Simulation summary

crystal, space group, system, experiment, functional, remark, result
CaIrO3 (calcium iridium oxide), No. 12, -, -, r2SCAN meta-GGA, -, mass per unit volume 7.47 g cm⁻³; energy above the convex hull of competing phases 109 meV/atom; E_coh 5.34 eV/atom; N(E_F) 0.22 per eV per atom
Ni-Pt compound Ni5Pt6, No. 166, -, -, r2SCAN meta-GGA, the magnetic order is undecided, magnetic moment 0.00 μB per atom
Ge6 Ir8 Pb1 Si2 Sr2 Th1, No. 123, -, -, r2SCAN meta-GGA, -, mass per unit volume 11.91 g cm⁻³; energy above the convex hull of competing phases 61 meV/atom; E_coh 5.77 eV/atom; N(E_F) 0.32 per eV per atom
Pd-In compound Pd7In, No. 225, (331) surface, -, DFT-LDA, -, γ_surf 1.99 J/m²
Hf3SnO8 (hafnium tin oxide), No. 15, -, -, r2SCAN meta-GGA, -, electronic dielectric constant 4.31; lowest zone-centre optical mode frequency 62 1/cm; highest Γ-point phonon frequency including LO–TO splitting 773 1/cm
Ag1 Ba2 Hf1 Li1 O8 Sc2 Sr2 Te2, No. 119, -, -, r2SCAN meta-GGA, -, magnetic moment 0.00 μB per atom
Cs2SrF4, Pbam, (110) surface, -, r2SCAN+rVV10, -, VBM depth below vacuum 5.84 eV
kyanite (Al2SiO5), -, Cu interstitial, -, "the study of a defect (r2SCAN, against HSE06's band edges)", -, "E_form (mid-gap Fermi level, growth conditions favoring the defect) 3.97 eV; Cu_i formation energy (E_F at midgap, elemental Cu reference) 3.97 eV"
Li3AcAs2 (lithium actinium arsenide), No. 164, elements: metals, -, r2SCAN meta-GGA, -, minimum site-exchange energy of two unlike atoms 2.50 eV
Be7 Hg1 Po6 Te2, No. 5, H interstitial, -, "the study of a defect (r2SCAN, against HSE06's band edges)", -, "E_form (mid-gap Fermi level, growth conditions favoring the defect) 1.26 eV"
KTaN2 (potassium tantalum nitride), No. 146, -, -, r2SCAN meta-GGA, -, mass per unit volume 4.89 g cm⁻³; energy above the convex hull of competing phases 75 meV/atom; E_coh 5.64 eV/atom
GaV3O9 (gallium vanadium oxide), No. 15, (10-1) surface, -, r2SCAN meta-GGA, -, γ_surf 0.53 J/m²
Zn3Ga2N4 (zinc gallium nitride), No. 186, -, -, r2SCAN meta-GGA, -, magnetic moment 0.00 μB per atom
Hg13Te2 (mercury telluride), No. 164, -, -, r2SCAN+rVV10, -, bulk modulus K 23 GPa
V4C2H, No. 164, face: (1 0 4), -, r2SCAN meta-GGA, -, Wulff-shape surface energy Σγ_hkl A_hkl/ΣA_hkl 1.56 J/m²; proportion of the equilibrium particle surface occupied by the dominant facet type 53 %; flatness of the Wulff polyhedron 2.67; particle elongation (Gibbs–Wulff construction) 1; sphericity of the Wulff shape 0.73; energy of formation of a 5 nm nanocrystal -0.367 eV/atom
As1 Ga3 S3, No. 8, -, -, r2SCAN+rVV10, -, theoretical E_g 2.22 eV
Rh-In-Bi compound Rh3In3Bi4, No. 229, -, -, r2SCAN+rVV10, -, shear modulus 24 GPa; E 66 GPa
Fe6GaTe2, Cmcm, -, -, r2SCAN meta-GGA, the magnetic order is undecided, magnetic moment 1.83 μB per atom
As1 Si1 Ta1, No. 129, -, -, vdW-DF-cx, -, ΔH_f -0.56 eV/atom
CaLu2Te4 (calcium lutetium telluride), No. 166, -, -, G0W0@r2SCAN (with r2SCAN's spin-orbit coupling added), -, theoretical minimum direct band gap (G0W0+SOC) 2.80 eV; theoretical G0W0+SOC direct–fundamental gap difference 0.82 eV
inverse perovskite Sr3PbO(110) surface, -, slab: large, -, RPBE, -, E_ad of N using RPBE 0.38 eV
Sr2Ni3, R-3m, (0001) surface, -, r2SCAN meta-GGA, -, γ_surf 0.37 J/m²
CuPt-ordered Ga2SbAs, -, -, "GaAs0.5Sb0.5 (alloy, F-43m): band gap 0.81 eV", HSE06 hybrid DFT, -, theoretical E_g 0.00 eV
Sc2HfGe7Te12, C2/m, -, -, r2SCAN+rVV10, -, magnetic moment 0.00 μB per atom
BaMgTaN3 (barium magnesium tantalum nitride), No. 63, -, -, r2SCAN meta-GGA, -, ΔH_f -1.32 eV/atom
Y-Ru-Ir compound Y2RuIr3, No. 166, -, -, r2SCAN meta-GGA, -, shear modulus 76 GPa; E 204 GPa
HgWO4, C2/c, -, formation enthalpy -937 kJ/mol (298 K), r2SCAN+rVV10, -, ΔH_f -1.74 eV/atom
B3 S1 Se2, No. 164, H interstitial, -, "r2SCAN+rVV10, against HSE06's band edges", -, donor level below the CBM 1.43 eV; acceptor ionisation energy (E_A − E_V) 1.05 eV; depth of the deepest CTL from the closest band edge 1.05 eV; formation energy of H_i⁺ at the VBM 1.54 eV
V2O5·H2O, No. 1, -, -, HSE06 hybrid DFT, -, theoretical E_g 2.86 eV
Mg3 S2 Se1, No. 9, -, -, r2SCANh, -, ΔH_f -1.61 eV/atom
Pb2HfO4 (lead hafnium oxide), No. 135, -, -, r2SCAN meta-GGA, -, cell volume per atom 18.0 A^3/atom
InBrCl2, P42/mnm, -, -, r2SCAN+rVV10, -, effective mass of electrons 0.43 m₀